Simulation summary

OFR2 gives Ca₂NiCuSn₄ [Amm2] (remark: doubtful: it includes the strain energy of another functional's geometry) an enthalpy of formation of -0.43 eV/atom. optB86b-vdW predicts that the (010) surface of Ag3GaAl2 [Pmmn] (17.5 Å film) has a WF of 4.22 eV. DFT (LDA) predicts that Li₄Ba₂AsP₃ [Amm2] has a volume of 19.2 Å³ per atom. r2SCAN+SOC predicts that MgZrRh(010) [Pnma] (9.4 Å film) (remark: doubtful: it includes the strain energy of another functional's geometry) has an E_surf of 1.42 J/m^2. DFT-r2SCAN gives CdSbP [C2] a cell length a of 4.776 angstrom, a lattice parameter b of 11.59 angstrom and a cell parameter along the c axis of 6.252 angstrom. DFT (LDA) gives a neutral N vacancy (next to 1 Ge and 3 Si) in SnGe2Si3N8 [R-3m] (28-atom cell, from the pure elements) (remark: doubtful: it includes the strain energy of another functional's geometry) a formation energy of 4.21 eV. r2SCAN+D3(BJ) gives Y₆S₃Te₂Se₄ [P1] (remark: doubtful) an effective mass of electrons of 0.71 m_0. DFT-HSE06 predicts that the (11-20) surface of YGaN2 [P3m1] (5.3 Å film) has a computed smallest direct gap of 2.143 eV. DFT-r2SCAN gives Zn substituting for In in InGaSn2 [P4/mmm] (1 in 8) (remark: doubtful: the cells may differ in a second way, such as a distortion that only some of them made, so their differences needn't come from the stated change) a D(E) averaged from about 0.4 eV below to about 0.4 eV above EF of 0.451 states/eV per atom. HISS predicts that Nb₆Cu₇(101̄1) [R3̄m] (8.4 Å film) has a computed bandgap energy of 0.00 eV. SevenNet-0 (machine-learned potential) predicts that a substitutional fluorine impurity at the chlorine site (2-fold site) in H₈CdCuO₄Cl₄ [P1̄] (1 in 12) has an energy of substitution of -1.29 eV. DFT (LDA) predicts that Pb₇Se₆Te [R3̄m] has a computed largest energy gap near the Fermi level of 0.333 eV and a computed HOMO-LUMO gap of 0.333 eV. PET-OMAD-S (machine-learned potential) gives a neutral silicon antisite on the germanium site (site 3 of 3) in Si₅Ge₃Sn₂ [Imm2] (30-atom cell, from the pure elements) a formation energy of 0.04 eV. DFT-PBEsol gives Cs₂RbAsF₆(110) [Fm3̄m] (6.6 Å film) a VBM depth below vacuum of 5.05 eV. In the lab, undoped Ca2SnO4 (Pbam) shows a band gap of 5.05 eV. DD-PBE0 gives a substitutional indium impurity at the tin site in Ca₂SnO₄ [Imma] (1 in 4) a computed largest energy gap near the Fermi level of 3.349 eV, a computed HOMO-LUMO gap of 1.210 eV, a total spin moment per cell of 1 Bohr magnetons and a maximum local spin moment of 0.322 Bohr magnetons. DFT-r2SCAN predicts that BaO₂F [R3m] has a cell length a of 4.768 angstrom and a cell parameter along the c axis of 9.460 angstrom.